Computed values

a-SiO2 (4.1 OH/nm²), reaction C8H18O3P* + H2O → OctPO3H2 + OH* at a full inhibitor layer of octylphosphonic acid (bound by OctPO3H2 + OH* → PC8H18O3* + H2O; 4.1 per nm²), surface cell area 1.45 nm², p = 10 Pa | transition-state theory on optB88-vdW//r²SCAN+rVV10 (remark: r2SCAN+rVV10 missed its lab check on layers' densities and losses; one patch of a glass that a learned potential made; the reference surface relaxed to a lower form; the slab has a lower form) | Arrhenius activation energy for product desorption into the gas phase at 250 °C: 1.71 eV | common logarithm of k_des in s⁻¹ for the volatile product at 250 °C: 5.8